Computed values

At the r2SCAN+rVV10 level, C14H18CuMo4N10O13 [No. 2] shows a Curie-Weiss temperature θ_CW of -0.20 K.